Formula; Symmetry; Case; measured; Theory; Remark; Result
Y₃Pt₄; R3̄; (112̄0) surface plane; -; r2SCAN; -; surface formation energy 1.29 J/m2
La₂Pd₃Ga₂; Cmcm; -; -; r2SCAN; -; mean energy for a set of vacant lattice sites 1.23 eV
Ti2NbAu2; I4/mmm; (001) surface; -; r2SCAN+rVV10; -; workfunction 4.57 eV
InTa₃Se₆; P6̄2m; (0001) surface plane; -; r2SCAN+rVV10; -; surface formation energy 0.20 J/m2
Zn₅SeS₄; I4̄m2; -; -; r2SCAN; -; formation energy -0.95 eV/atom
YHf₂Re₆; Cmcm; (110) surface plane; -; r2SCAN; -; workfunction 4.01 eV
Li₂BaBi₄O₁₂; C2/m; -; -; r2SCAN+rVV10; -; bulk modulus B 77 GPa
Y₃Ge₂Te; Pmmn; -; -; r2SCAN; -; magnetic moment per atom 0.00 μB/atom
RhCu3H; P63mc; (0001) surface; -; RPBE; -; RPBE adsorption energy of C 2.37 eV
Bi3SbSe4S4; Cm; -; -; HSE06; -; computed E_g^dir 1.43 eV
AlAsO4; P2/c; -; -; r2SCAN+rVV10; -; "shear modulus μ 159 GPa; Young modulus 395 GPa"
Ti₈Co₁₅Si₈; F4̄3m; -; -; r2SCAN; -; "max. atomic moment 1.20 μB; magnetisation μ_0M 0.41 T; absolute spin polarisation at the Fermi level 100 %; min(E_non-FM) − E_FM 60 meV per magnetic atom"
CsLu2CuTeSe3; P3m1; neutral Te vacancy; -; r2SCAN+rVV10; -; vacancy-induced change in total magnetic moment 0.00 μB
TlAgCdTe2; Pnma; -; -; r2SCAN+rVV10; -; formation energy -0.32 eV/atom
Cs₄Pr₆OsI₁₃; C2/m; (110) surface plane; -; r2SCAN+rVV10; 4f levels left out; ionization potential (IP) 2.87 eV
Dy2O3; Ia-3; -; band gap = 5.0 eV, band gap = 4.9 eV; HSE06; 4f levels left out; "computed E_g^dir 5.50 eV; computed E_g^SOC 5.46 eV"
quartz-type boron phosphate; -; (112̄2) surface plane; -; r2SCAN; perhaps lowered by a distortion; surface formation energy 1.13 J/m2
Ta₈InTe; Cmcm; -; -; r2SCAN+rVV10; -; "D_calc 14.32 g/cm3; energy relative to competing phases 91 meV per atom; E_coh 7.19 eV/atom; DOS at the Fermi level 0.84 per eV per atom"
SrZrTeO6; P312; -; -; r2SCAN; -; formation energy -2.53 eV/atom
Zn8FeGa3O9N3; P1; -; -; r2SCAN; -; atomic volume 11.8 Å^3/atom
Bi₂TeO₆; P321; -; -; r2SCAN; -; bulk modulus B 86 GPa
In₂SnO₅; Pnma; (012) surface plane; -; r2SCAN; -; surface formation energy 1.07 J/m2
Ba₂Sr₄Cr₂Ge₃WO₁₈; P3̄m1; -; -; r2SCAN; -; atomic volume 11.8 Å^3/atom
γ-Co₂Zn₁₁; -; (110) surface plane; -; r2SCAN; -; surface formation energy 1.25 J/m2
Fe₃Pt₄Al; P4/mmm; -; -; r2SCAN; -; bulk modulus B 214 GPa
Sn₃SbI₅Cl₄; P1̄; (001) surface plane; -; HSE06, with the vacuum from r2SCAN+rVV10; -; HSE06 electron affinity of the most stable surface 3.48 eV
SrPb₂SbAs; R3m; (112̄0) surface plane; -; r2SCAN+rVV10; -; surface formation energy 0.71 J/m2
CaB₂O₄ (calcium metaborate); P6₃; -; -; HSE06; -; computed energy gap 7.84 eV
Cs₃Ta₂As₄O₁₂Cl; C2/m; Ge substitutional on As (GeAs); -; r2SCAN, against HSE06's band edges; -; "defect donor level below the conduction band edge 1.93 eV; energy separation between the deepest defect level and the nearest band edge 1.93 eV; acceptor charge transition level referenced to the VBM 2.15 eV"
CdZn₄Be₃Se₈; Cmm2; -; -; r2SCAN; -; bulk modulus B 68 GPa
In₆W₂TeO₁₈; P321; (112̄1) surface plane; -; r2SCAN; -; surface formation energy 1.12 J/m2
Tb2NBr3; C2/m; -; -; HSE06; 4f levels left out; computed energy gap 2.71 eV